Computed values

## clean (111) surface of copper, reaction Hf(NMe2)4 → Hf(NMe2)3* + NMe2* (Hf(NMe2)4 = tetrakis(dimethylamido)hafnium) at a full inhibitor layer of 2,2,6,6-tetramethyl-3,5-heptanedione (enol) (bound by Hthd → C11H19O2* + ½ H2; 1.3 per nm²), A = 1.48 nm², P = 10 Pa
transition-state theory on optB88-vdW//r²SCAN+rVV10 results
remark: not checked against measurements; no saddle was found; the inhibitors move aside, over an unknown barrier; the product can fall back, so it assumes a further step that takes 1 s; the products lie above the transition state; with estimated vibrations
log10 of the net rate per site in s⁻¹ at 150 °C, ignoring competing reactions: -24.5
log10 of the net rate per site in s⁻¹ at 250 °C, ignoring competing reactions: -23.3
log10 of the net rate per site in s⁻¹ at 350 °C, ignoring competing reactions: -22.5

## dissociative electron attachment to gas-phase BClI yielding BCl⁻ + I
r²SCAN-D4//ωB97X-D3(BJ) results
remark: not checked against measurements
thermochemical onset at 0 K: 2.13 eV

## the aqueous cleavage of the Ti-O bond of TiF3-OTi(OH)3 (a cluster model of TiO2) by HF2⁻, 3 further explicit waters, etchant at 1 mol/L, a path on which the metal first binds the new group
LC-ωPBE-D3(BJ)/SMD//B3LYP-D4 results
remark: this method missed its lab check; the metal has fewer neighbors than in many solids, so may react far more easily than its film; the metal may hold too few waters; ωB97M-V's barriers on metals are below measured ones; forms with a further bridge, which can be much lower, were left out
Gibbs free energy of activation ΔG‡ at 25 °C for the greatest climb from the reactants or any previously reached minimum: 40.0 kJ mol⁻¹
common logarithm of the transition-state theory (TST) rate per bond per second in 1 molar etchant at 25 °C: 5.8

## clean (110) surface of molybdenum, reaction Mo(NMe2)4 → Mo(NMe2)3* + NMe2* (Mo(NMe2)4 = tetrakis(dimethylamido)molybdenum) at a full inhibitor layer of aniline (bound by aniline → C6H6N* + ½ H2; 2.6 per nm²), less one molecule per cell,, 1.54 nm² surface unit cell
r²SCAN+rVV10 results
remark: not checked against measurements
reaction energy from the separated reactants to the adsorbed products: -0.71 eV

## a-InGaZnO4 at a low density of 4.75 g/cm³, Zn atom (with a share of the trapped electrons; neighbours O at 1.92 and 1.93 Å; nearest metal In at 2.51 Å; 4.99 Å from the defect) at interstitial H (charge -1; as a hydroxyl; nearest metals Ga at 2.4 Å, In at 2.5 Å, Zn at 2.7 Å, In at 2.9 Å and In at 3.0 Å)
HSE06 on r²SCAN geometries results
remark: such values missed their lab check; a learned potential made the glass; metals trap two of the electrons, and in HSE06 such forms are almost never as stable as charge +1
⁶⁷Zn quadrupolar coupling constant C_Q: 43.1 MHz
quadrupole asymmetry parameter η: 0.10

## Sm-doped antipolar orthorhombic Pbca HfO2 with 12.5% Sm on the cation sites and 3.12% charge-compensating O vacancies on the O sites, zero pressure, one Hf28Sm4O62 SQS
PBEsol results
remark: not checked against measurements
smallest pseudocubic lattice constant: 5.066 Å
second-longest pseudocubic lattice parameter: 5.123 Å
longest pseudocubic axis: 5.227 Å

## Co(0001) with adsorbed AlCl2
r²SCAN+rVV10//rev-vdW-DF2 results
remark: the same calculation in rev-vdW-DF2 missed its lab check; some starts fell apart, so it may be short-lived
E_f [reference phases: Al(s), HCl(g), H2(g)]: -3.65 eV

## aqueous species WO2(C2O4)(OH)2²⁻, distorted octahedral, singlet, ligand bound by 2 carboxyl O; ligand, in any protonation state: oxalate
ωB97M-V/SMD//B3LYP-D4 with no outer waters results
highest occupied MO energy: -9.812 eV
energy of the lowest unoccupied molecular orbital (which may be diffuse): 0.776 eV
implicit solvation energy: -789.6 kJ mol⁻¹
dipole moment about the center of mass: 5.27 D

## dissociation of adsorbed cyclo[CH(O)CHCHCHCHCH] into adsorbed C6H6 and O on the Rh(111) surface
r²SCAN+rVV10//rev-vdW-DF2 results
remark: the same calculation in rev-vdW-DF2 missed its lab check; the slab's lower magnetic state isn't used
activation energy (E_a) relative to the adsorbed reactant state: 0.70 eV

## amorphous In-Ga oxide (In:Ga = 3:1), O atom (bonded to 4 In; 3.02 Å from the defect) at an O vacancy holding two H (charge +2; as one H on metal and a hydroxyl; the missing O was bonded to 3 In; nearest metals In at 1.8 Å, In at 2.2 Å, In at 2.3 Å, In at 3.7 Å and In at 3.7 Å)
r2SCAN results
remark: not checked against measurements; a learned potential made the glass; without the cell's charged background, about 0.2 eV higher per unit of positive charge; with the core hole its sign may differ
O 1s binding energy shift without final-state effects, relative to the O average in the defect-free film: 0.36 eV
initial-state oxygen 1s core-electron binding energy minus that of the same atom without the defect: 0.01 eV

## C2H2 adsorbed on Si-terminated HfSi(210) (axes b < c < a)
rev-vdW-DF2 results
remark: this method missed its lab check on binding energies
free energy of adsorption with harmonic vibrational contributions at 200 °C and 10 Pa: -1.15 eV
free energy of adsorption with harmonic vibrational contributions at 300 °C and 10 Pa: -0.89 eV
free energy of adsorption with harmonic vibrational contributions at 400 °C and 10 Pa: -0.63 eV

## bare InN(11-20), reaction Zn (adatom) + In (top layer) → Zn (top layer) + In (adatom) (an adatom's exchange into the top layer), surface cell area 1.40 nm²
RPBE//r²SCAN+rVV10 results
remark: not checked against measurements
ΔE‡: 1.22 eV
activation energy of the reverse reaction: 1.67 eV